r²SCAN-D4//ωB97X-D3(BJ) predicts that the gas-phase reaction Si(CH3)3(N(CH3)2) + Si(OH)3(Si(OH)3) → Si(CH3)3(Si(OH)3) + Si(OH)3(N(CH3)2) (second reactant: a molecular model of an oxygen vacancy, which is an Si-Si bond; surface modeled: silica) (remark: not checked against measurements; part of the path wasn't followed, so the barrier may be higher) has a H(TS) − H(separated reactants) at 298 K on the singlet (S = 0) surface of 104.8 kJ mol⁻¹. PW6B95-D3(BJ)//ωB97X-D3(BJ) gives the gas-phase ligand-exchange reaction SiH2I2 + BH3 → SiH3I + BH2I (remark: not checked against measurements) a H(TS) − H(separated reactants) at 298 K on the singlet (S = 0) surface of 22.8 kJ mol⁻¹. PBE0-D3(BJ)//ωB97X-D3(BJ) gives the gas-phase silylation Co(tmeda)Cl2 + SiH4 → Co(tmeda)(SiH3)Cl + HCl (tmeda: tetramethylethylenediamine) (remark: not checked against measurements; the saddle lies below the separated products) an activation enthalpy ΔH‡ at 298 K (quartet pathway, relative to isolated reactants) of 134.4 kJ mol⁻¹. ωB97M-V//ωB97X-D3(BJ) predicts that the gas-phase ligand-exchange reaction GaF3 + SiH2Cl2 → GaHF2 + SiHCl2F (remark: not checked against measurements) has a H(TS) − H(separated reactants) at 298 K on the singlet (S = 0) surface of 3.5 kJ mol⁻¹. PBE0-D3(BJ) gives the gas-phase reaction ZrCp2Me2 + NH3 → ZrCp2Me(NH2) + CH4 (remark: not checked against measurements; the barrier from the reactants' complex may be much higher) an enthalpy of activation at 298 K (one step, relative to separated reactants) of 61.9 kJ mol⁻¹ and a ΔS‡ (298 K, 1 bar), one step, relative to separated reactants of -164 J/(mol K). ωB97M(2)//PBE0-D3(BJ) gives the gas-phase reaction TiMe4 + H2S → TiMe3(SH) + CH4 (remark: not checked against measurements; the barrier from the reactants' complex may be much higher) an enthalpy of activation at 298 K (one step, relative to separated reactants) of 39.0 kJ mol⁻¹. PW6B95-D3(BJ)//ωB97X-D3(BJ) gives the gas-phase insertion NbH3Cp2 + SiH2 → NbH2(SiH3)Cp2 (remark: the same calculation in ωB97M-V missed its lab check on activation energies) a H(TS) − H(separated reactants) at 298 K on the singlet (S = 0) surface of -116.5 kJ mol⁻¹. ωB97M-V//PBE0-D3(BJ) predicts that the gas-phase reaction Ge(NiPr2)4 → Ge(NHiPr)(NiPr2)3 + propene (remark: not checked against measurements) has an enthalpy of activation, ΔH‡, at T = 298 K for one step of 262.6 kJ mol⁻¹, a one-step free-energy barrier, ΔG‡, at T = 298 K and p = 1 bar of 266 kJ mol⁻¹, a one-step free-energy barrier, ΔG‡, at T = 500 K and p = 1 bar of 268 kJ mol⁻¹ and a one-step free-energy barrier, ΔG‡, at T = 700 K and p = 1 bar of 270 kJ mol⁻¹. ωB97M-V//PBE0-D3(BJ) gives the gas-phase reaction SiH3OCH3 → SiHOCH3 + H2 (remark: this method missed its lab check on main-group barriers) a ΔH‡ at 298 K for one step of 264.1 kJ mol⁻¹. PBE0-D3(BJ)//ωB97X-D3(BJ) (ωB97X-V for some structures) gives the gas-phase reaction MoO2Br2 + Si(NH2)4 → MoO(OSi(NH2)3)(NH2)Br2 (second reactant: a molecular model of an amino group; surface modeled: silicon nitride) (remark: not checked against measurements; another of the model's groups binds in the highest saddle, which may lie too low) a H(TS) − H(separated reactants) at 298 K on the singlet (S = 0) surface of -15.1 kJ mol⁻¹. rev-vdW-DF2//PBE0-D3(BJ) gives the gas-phase reaction Sc(N(CH3)2)3 → Sc(CH3NCH2)(N(CH3)2) + HN(CH3)2 (remark: the same calculation in ωB97M-V missed its lab check on main-group barriers; the saddle lies below the separated products) a ΔH‡ at 298 K for one step of 134.3 kJ mol⁻¹. ωB97M-V//PBE0-D3(BJ) gives the gas-phase reaction InMe2(iBu) → InHMe2 + Me2C=CH2 (remark: not checked against measurements) an enthalpy of activation, ΔH‡, at T = 298 K for one step of 133.5 kJ mol⁻¹, a one-step free-energy barrier, ΔG‡, at T = 298 K and p = 1 bar of 140 kJ mol⁻¹, a one-step free-energy barrier, ΔG‡, at T = 500 K and p = 1 bar of 143 kJ mol⁻¹ and a one-step free-energy barrier, ΔG‡, at T = 700 K and p = 1 bar of 145 kJ mol⁻¹.